Calculated properties

non-crystalline Ga-Zn oxide of metal composition Ga:Zn = 2:1, O atom (neighbours Ga at 1.85 Å (which has 4 O), Ga at 1.86 Å (4 O), Ga at 1.98 Å (4 O)), quenched sample no. 7, free of defects by r²SCAN ΔSCF (remark: not checked against measurements; a learned potential made the glass) => O 1s binding energy relative to the average for oxygen in the defect-free film 0.59 eV
OH-terminated α-cristobalite SiO2(101) bearing 4.9 single Si–OH groups per square nanometer, C atom (in C2H6NSi; bonded to 3 H and N) of the adsorbed product of the step O-SiH(NMe2)2* → O-SiH(NMeCH2)* + HNMe2 (earlier: SiH(NMe2)3 binds at O-H and loses NMe2 as HNMe2), adsorbed at a surface density of 0.61 × 10¹⁴ per cm² by PBEsol ΔSCF on r²SCAN+rVV10 geometries (remark: not checked against measurements; the product may have lower forms) => C 1s core-level shift relative to C bonded to 3 H and N in gas-phase SiH(NMe2)3 0.24 eV
reaction HCOOH* → CHOH* + O* on Ru(10-15) precovered with 1.2 DMPD per nm², 1.69 nm² cell, dmpd: 2,4-dimethylpentadienyl by harmonic transition-state theory on rev-vdW-DF2 (remark: this method missed its lab check on clean surfaces' barriers; any barrier to entering the layer is left out) => log10 of the reactive sticking coefficient at 300 °C, neglecting site blocking by the layer -0.5
monoclinic ZrO2 (P21/c), La on Zr's site next to Ta on Zr's site, charge +1, spin 1/2, about C1 symmetry, nucleus: Zr with 7 O at 2.03 to 2.27 Å, 2.27 Å from the atom with the most spin by r²SCAN on HSE06 geometries (remark: hardly checked against measurements for such a metal; a lower, rearranged state exists; the isotropic part lacks core polarization; in a test radical the isotropic part was over 25% off the all-electron value) => ⁹¹Zr anisotropic hyperfine coupling constant b (A∥ = a + 2b) 0.34 MHz
N on O's site near the interface of amorphous Al2O3 on amorphous InGa3Zn2O8, 5.2 Å into the amorphous Al2O3 from interface 1, at a site bonded to 4 Al by hybrid DFT (HSE06) (remark: one site in one model; a metastable level; includes a wider rearrangement of the stack; not converged with the cell's size; this method missed its lab check) => defect level (+5/+4) above EV of a-InGa3Zn2O8 2.14 eV, (+5/+4) charge transition level below the CBM of amorphous InGa3Zn2O8 0.72 eV, defect level (+5/+4) above EV of a-Al2O3 1.79 eV, (+5/+4) charge transition level below the CBM of amorphous Al2O3 3.65 eV, defect level (+4/+3) above EV of a-InGa3Zn2O8 1.06 eV, (+4/+3) charge transition level below the CBM of amorphous InGa3Zn2O8 1.80 eV
3C-SiC (F-43m, cubic), substitutional tin impurity at the carbon site (Sn_C), defect charge +2, spin moment 2 μB, phonon-electron scattering not included by r²SCAN + T-matrix and Boltzmann transport (remark: this method missed its lab check on dopants that give free carriers; the defect's scattering is probably a little low; leaves out scattering by the defect's spin or reorientation; may not be converged in the phonon mesh; rough, as its electronic state depends on the k-points) => κ_lat(300 K) at a defect concentration of 1×10¹⁷ cm⁻³ 500 W m-1 K-1, phononic thermal conductivity at room temperature with 1 × 10¹⁸ defects per cubic centimeter 466 W m-1 K-1, 300 K lattice thermal conductivity at a defect density of 1E19 cm-3 340 W m-1 K-1, phonon thermal conductivity at room temperature and a defect density of 1 × 10²⁰ cm⁻³ 151 W m-1 K-1
dissociation of adsorbed Al(CH3)3F into Al(CH3)3* and F* on Al-terminated ZrAl3(110) (D0₂₃ structure) by RPBE//rev-vdW-DF2 (remark: this method puts whole depositions too far uphill) => reaction energy E_rxn, non-interacting separate adsorbates -0.12 eV
hexagonal La2O3, zirconium-hydrogen pair (Zr_La–H_i), charge +2, on the O site with 4 La at 2.37 to 2.45 Å, atom: O with 1 H at 0.99 Å, 5 La at 2.54 to 2.96 Å and 2 O at 2.64 to 2.88 Å, 1.0 Å from the defect by HSE06 ΔSCF on r²SCAN geometries (remark: such values missed their lab check) => ΔEB(O 1s) relative to the same site in the perfect lattice 2.46 eV, O 1s core-level binding energy shift relative to the average over O sites in the perfect crystal 2.19 eV
Ge(100)-(2×1):H with H–Ge–Ge–H dimers, surface Ge atom (bonded to 3 Ge, and to Ta of the adsorbate; 0.3 Å above the adsorbate-free surface's top heavy atom) beside the adsorbed product of the step Ge-H* + Ta(NMe2)5 → Ge-Ta(NMe2)4* + HNMe2, adsorbed at a surface density of 0.78 × 10¹⁴ per cm² by r²SCAN+rVV10 (remark: the product may have lower forms) => min. Ge-Ge bond distance 2.50 Å, largest bonded Ge–Ge distance 2.54 Å, Ge–Ta(ads) bond length 2.90 Å
amorphous In-Ga-Zn oxide (In:Ga:Zn = 3:1:1), In atom (bonded to 5 O at 2.07 to 2.29 Å), defect-free, quenched sample 8 by r²SCAN with semicore states (remark: such values missed their lab check, which had only other elements; a learned potential made the glass) => C_Q (e²qQ/h) of ¹¹⁵In -199 MHz
hydroxylated wurtzite ZnO(0001), with 5.6 bridging OH per nm², surface Zn atom (bonded to 4 O, and to Cl of the adsorbate; 1.0 Å below the adsorbate-free surface's top heavy atom) beside intact adsorbed BCl3, coverage 0.92 per nm² by r²SCAN ΔSCF on r²SCAN+rVV10 geometries (remark: its lab check passed, but had no case like this; the slab has an unscreened polarization field; at best metastable, as a reacted form is lower; a bond of the surface opens) => core-hole screening contribution to the Zn 2p3/2 BE shift relative to the substrate signal 0.40 eV
tetragonal SrTiO3, magnesium-hydrogen pair (Mg_Ti–H_i), charge 0, spin 1/2, about C1 symmetry, nucleus: Mg with 6 O at 1.96 to 2.09 Å and 1 H at 2.00 Å, part of the defect, 2.05 Å from the atom with the most spin by DD-PBE0 on HSE06 geometries (remark: this charge is never the stable one; some of the distortion may be the host's own; the isotropic part lacks core polarization) => ²⁵Mg isotropic hyperfine coupling constant 1.95 MHz, anisotropic ²⁵Mg hyperfine coupling constant b (A∥ = a + 2b) -0.24 MHz
Ta(CH3)3Cl2* + H* → Ta(CH3)3Cl* + HCl* on TaSi2(10-12) (Si termination, precovered with 13.8 H per nm²), A = 1.53 nm² by rev-vdW-DF2 (remark: the layer rearranges into a higher form than its reference, and a lower one may exist) => TS Ta···Cl distance (bond cleavage) 3.67 Å, forming Cl-H bond distance at the TS 1.38 Å, imaginary frequency of the transition state (magnitude, rigid slab) 52 cm⁻¹, transition-state net Bader charge of the adsorbate 0.37 e, ZPE correction to the forward barrier -0.12 eV
gaseous TiCl2(NEtMe), name: dichloro(ethylmethylamido)titanium by binary-encounter-Bethe (BEB) theory on G0W0 levels//ωB97X-D3(BJ) (remark: not checked against measurements) => electron-impact total ionization cross section (TICS) at 70 eV 21.7 Å², electron-impact total ionization cross section (TICS) at 100 eV 21.0 Å², electron-impact total ionization cross section (TICS) at 200 eV 16.6 Å², electron-impact total ionization cross section (TICS) at 500 eV 9.70 Å², electron-impact total ionization cross section (TICS) at 1000 eV 5.87 Å²
Ti(CH3)Cl3* + SiH3* → Ti(CH3)Cl2* + SiH3Cl* over Si/Ti-terminated C54 TiSi2(131), with the axes ordered a < b < c by optB88-vdW//rev-vdW-DF2 (remark: this method puts whole depositions too far uphill) => reaction energy E_rxn, non-interacting separate adsorbates 0.16 eV
β-Si3N4(0001) with respective NH2 and NH surface densities of 6.0 and 6.0 nm⁻², reaction N-H* + YCp3 → N-Y(C5H5)2* + CpH (first ligand exchange), simulation cell of area 1.50 nm² by HSE06-D3(BJ)//r²SCAN+rVV10 => vacuum-referenced LUMO level of the slab after the step and desorption of any gaseous product -1.52 eV
zincblende GaP, silicon-vacancy pair (Si_Ga–V_Ga), charge -1, spin 1/2, about C1 symmetry, nucleus: Ga with 4 P at 2.35 to 2.38 Å, 2.35 Å from the atom with the most spin by PBEsol on HSE06 geometries (remark: the isotropic part lacks core polarization) => A_iso(⁶⁹Ga) -25.0 MHz, anisotropic part (A∥ − a_iso)/2 of the ⁶⁹Ga hyperfine interaction 2.30 MHz
bilayer of GaSe-type Ga2SeTe (Te-Ga-Ga-Se from the bottom) on ZrSe2 sliding from AbC AbbA to AbC BccB stacking, atomic planes listed from the bottom, A/B/C for anions, layers strained to share one in-plane unit cell by DFT-LDA (remark: not checked against measurements; rough, as the gap is nearly or fully closed) => shift in the vacuum electrostatic potential step, Δ(V_above − V_below) -77.5 mV, 2D ferroelectric polarization (half the magnitude of the out-of-plane dipole change per area on switching) 0.343 pC/m, sliding barrier out of AbC AbbA stacking 32.43 meV per unit cell, sliding barrier normalized by interface area, starting from AbC AbbA stacking 2.609 meV/Å^2, activation energy for interlayer sliding from AbC BccB stacking 7.08 meV per unit cell, peak interlayer shear stress (out of AbC AbbA stacking) 517 MPa
interstitial hydrogen close to the interface of amorphous Al2O3 with the (001) face of In2O3 in the bixbyite structure, on the a-Al2O3 side, 2.1 Å from interface 1, bonds: 1 O at charge +1, 1 Al at charge -1 by TASK (remark: one site in one model; shallow levels aren't counted) => stable charge state across the band gap of bixbyite In2O3 1 e
TaN (P-6m2, hexagonal), unsupported (0001) film with a thickness of 1.3 nm, made, 9 atomic layers thick, Ta-terminated top and bottom, top side covered with 6.7 ordered F adatoms per nm² by RPBE on rescaled r²SCAN geometries (remark: a slightly lower magnetic state may exist) => density of states at the Fermi energy per conductor atom 0.233 states/(eV atom)
clean Cu(111), Br atom (in BrGa; bonded to Ga) of reacted GaBr3 (split into BrGa (on Cu) and 2 × Br (on Cu)), adsorbed at a surface density of 1.14 × 10¹⁴ per cm² by r²SCAN ΔSCF on r²SCAN+rVV10 geometries (remark: not checked against measurements; other products may be lower) => Br 3d5/2 BE shift, initial-state part (adsorbate-free surface WF added, reference: Br bonded to Ga in gas-phase GaBr3) -0.44 eV
substitutional Mo on the Si site at the Si-terminated CoSi2(111)/Ru(0001) coincidence interface, most stable site, one solute atom per 0.86 nm², matched at 7:13 surface cells, rotated by 5.2°, Ru strained by 2% and 2% by DFT (r2SCAN) (remark: an idealized interface, with no sites tried inside the Ru) => distance from the Mo solute to the nearest Co atom 2.31 Å, distance from the Mo solute to the nearest Si atom 2.66 Å, Bader charge of solute Mo 0.79 e, V_Vor(Mo solute) 14.1 Å3
non-crystalline In-Ga oxide of metal composition In:Ga = 1:2, In atom (with a share of the trapped electrons; neighbours O at 2.11, 2.13, 2.16 and 2.30 Å; nearest metal In at 2.77 Å; 2.87 Å from the defect) at interstitial H (charge -1; as a hydroxyl; nearest metals Ga at 2.4 Å, Ga at 2.4 Å, Ga at 2.5 Å, Ga at 2.7 Å and In at 2.9 Å) by r²SCAN ΔSCF (remark: not checked against measurements; a learned potential made the glass; metals trap two of the electrons, and in HSE06 such forms are almost never as stable as charge +1; includes a lasting rearrangement of the glass; without the cell's charged background, about 0.2 eV higher per unit of positive charge) => In 3d binding energy relative to the average for indium in the defect-free film -0.27 eV
porous OSG (SiCOH) with CH3/Si = 2/3 (Si27C18O45H54 cell), reaction Si-O + H2S → Si-SH + H-O of one molecule with one Si-O bond, at a typical Si–O–Si linkage of 149°, breaking bond 1.61 Å, target Si bonded to 4 O, leaving O to 2 Si by r²SCAN on r²SCAN+rVV10 geometries (remark: not checked against measurements; the glass is a bond-switching model) => insertion energy of the intact molecule from the gas phase to a site beside the bond in the empty glass -0.20 eV
perovskite (BaTiO3)_8 containing 1 substitutional Zn at Ba positions, SG P4mm, relaxed to stress = 0, apc ≤ bpc ≤ cpc, 1 domain, 0 K, const. strain by DFT (PBEsol) (remark: the same calculation in r2SCAN+rVV10 missed its lab check; the cell is polar, so this may be a frozen ferroelectric's response) => directionally averaged static relative permittivity εr 123, static dielectric constant along a 174, static relative permittivity along the b axis 174, static permittivity εc 19.3
non-crystalline In-Ga oxide of metal composition In:Ga = 1:1, Ga atom (bonded to 5 O; 3.70 Å from the defect) at an O vacancy holding two H (charge 0; as two H on metals; the missing O was bonded to 3 Ga; nearest metals Ga at 1.6 Å, Ga at 2.1 Å, Ga at 2.4 Å, In at 3.3 Å and Ga at 3.4 Å) by LAK on r²SCAN geometries (remark: such values missed their lab check; a learned potential made the glass; includes a lasting rearrangement of the glass) => C_Q(⁷¹Ga) -27.0 MHz
SiCl4* → SiCl3* + Cl* step on Si-terminated CoSi2(111) at a CH2CHCH2 precoverage of 6.3 nm⁻², A = 1.12 nm² by optB88-vdW//rev-vdW-DF2 (remark: the same calculation in rev-vdW-DF2 missed its lab check on clean surfaces' barriers; the barrier may be too high, as the path starts above the reactants' lowest state; the surface itself rearranges; the layer rearranges into a higher form than its reference, and a lower one may exist; the search may have missed a lower arrangement of the layer; the barrier may be too low, as DFT didn't follow the whole path) => transition-state energy relative to the gas-phase reactant 1.70 eV
the reaction (CH3)3CNH2* → (CH3)3CNH* + H* on Mo(110) precovered with 2.9 (CH3)3CN per nm², 1.75 nm² cell by optB88-vdW//rev-vdW-DF2 (remark: the same calculation in rev-vdW-DF2 missed its lab check on clean surfaces' barriers) => ETS − EIS, with the adsorbed reactant as initial state 0.91 eV, transition-state energy relative to the gas-phase reactant 0.33 eV
non-crystalline In-Zn oxide of metal composition In:Zn = 1:5, In atom (bonded to 4 O and 1 H; to 5 O without the defect; 2.34 Å from the defect) at an O vacancy holding two H (charge +2; as one H on metal and a hydroxyl; the missing O was bonded to 2 In and 2 Zn; nearest metals Zn at 1.8 Å, In at 2.4 Å, In at 2.4 Å, Zn at 2.8 Å and Zn at 3.6 Å) by DFT (r2SCAN) (remark: not checked against measurements; a learned potential made the glass; without the cell's charged background, about 0.2 eV higher per unit of positive charge; with the core hole its sign may differ) => In 1s binding energy shift without final-state effects, relative to the In average in the defect-free film 0.52 eV, defect-induced initial-state shift in the In 1s binding energy of the same atom 0.32 eV
MoN (Pnma), interstitial C, most stable site, C taken from diamond by PBEsol on rescaled r²SCAN geometries (remark: not checked against measurements; the defect's cell may have distorted, which slightly raises its energy) => solution energy without ZPE correction 3.52 eV
amorphous InGaZnO_x (In/Ga/Zn molar ratio 5/1/6), O atom (bonded to 4 In; 3.20 Å from the defect) at an O vacancy with one H 2.1 Å away (charge -1; as H on metal; the missing O was bonded to 2 In and 2 Zn; the metals nearest to the vacant site are In at 1.4 Å, Zn at 2.2 Å, Zn at 2.6 Å, Zn at 2.7 Å and In at 2.7 Å) by DFT (r2SCAN) (remark: such values missed their lab check; a learned potential made the glass; the structure isn't a minimum in HSE06; it may ionize in a larger cell; metals trap two of the electrons, and in HSE06 such forms are almost never as stable as charge +1) => ¹⁷O quadrupolar coupling constant C_Q 4.21 MHz, electric-field-gradient (EFG) asymmetry η 0.65
clean Si(100)-p(2×2) with buckled dimers, C atom (bonded to H and 2 C; one of 3 alike) of intact adsorbed phenol, adsorbed at a surface density of 0.85 × 10¹⁴ per cm² by HSE06 ΔSCF on r²SCAN+rVV10 geometries => C 1s binding energy (referenced to the vacuum level of the adsorbate-free surface, calibrated to one measured line) 289.17 eV